Calculated properties

We ran r2SCAN+rVV10 on AgCS3 (R-3c) and found that its density of states within about 0.2 eV of the Fermi level is 0.404 states/eV per atom.